Computed values

1. complex of a Zn vacancy and 2 added H near the a-HfO2/a-InGaZn4O7 interface, z = 2.2 Å into amorphous InGaZn4O7, with z = 0 at interface 1: HISS (remark: one site in one model; the defect moves or rebonds away from this site; includes a wider rearrangement of the stack; not checked against measurements) binding energy against dissociation into 2 free H atoms (positive = bound), with charge 0 conserved 8.99 eV
2. V_O–2H complex near the a-SiO2/a-InGaZnO4 interface in model 2, z = 0.5 Å into amorphous SiO2, with z = 0 at interface 2: HISS (remark: one site in one model; includes a wider rearrangement of the stack; the passivant doesn't stay bonded at the defect; not checked against measurements) E_b relative to 2 free H atoms (positive if bound), E_F at the VBM of a-InGaZnO4 11.05 eV, binding energy of 2 H relative to free atoms (positive = bound), with the Fermi level at midgap of amorphous InGaZnO4 7.50 eV
3. V_O + 2 H near the a-Al2O3/a-InGaZnO4 interface, z = 2.0 Å into amorphous Al2O3, with z = 0 at interface 2: HSE06 (remark: one site in one model; a lower structure may be missing; not checked against measurements) binding energy against dissociation into 2 free H atoms (positive = bound), with charge +2 conserved 4.76 eV